## orthorhombic CsKS3 (space group No. 62)
r2SCAN+rVV10 results
theoretical density: 2.92 g/cm³
energy relative to competing phases: 34 meV atom⁻¹
E_coh per atom: 3.15 eV per atom

## cubic CeNi4Pb (space group No. 216)
DFT-r2SCAN results
highest magnetic moment on any atom: 0.31 μB
spontaneous magnetization: 0.12 T
magnitude of the spin polarization at the Fermi level: 6 %
energy by which FM order is favored over the best competing order: 8 meV per magnetic atom

## trigonal TiSCl (space group No. 164)
rev-vdW-DF2 results
average volume per atom: 19.8 Å^3/atom

## orthorhombic Ca2Pd2Ge (space group No. 43)
DFT-r2SCAN results
theoretical density: 5.67 g/cm³
energy relative to competing phases: -22 meV atom⁻¹
E_coh per atom: 4.07 eV per atom
electronic density of states at the Fermi level N(E_F): 0.23 per eV per atom

## Rb2AgTaS4 (space group Fddd)
HSEsol results
E_form: -1.16 eV per atom

## orthorhombic C3H3S2I (space group No. 63)
r2SCAN+D4 results
calculated E_g: 1.31 eV

## monoclinic CoTc2O8 (space group No. 15)
DFT-r2SCAN results
net spin moment: 0.00 μ_B/atom

## monoclinic AgBi2AuSe4 (space group No. 15)
DFT-HSE06 results
calculated minimum direct band gap: 1.48 eV